orthorhombic Ta2O5 in Cmmm, orthorhombic was studied in DFT (PBE) (remark: doubtful), where its electron effective mass m* equals 0.42 m0. tetragonal Sr3ZrTi2O9 in P4/mmm, tetragonal (biaxially strained by +2% in the (110) plane) was studied in r2SCAN meta-GGA, where its electron effective mass m* equals 0.70 m0. PbGeSSe in Pmn21 (+4.5% shear strain between [001] and [100]) was studied in DFT (PBEsol), where its electron effective mass m* equals 0.33 m0. A sheet of WTe2 (+1.5% biaxial strain in its plane) was studied in DFT (PBE), where its electron effective mass m* equals 0.29 m0.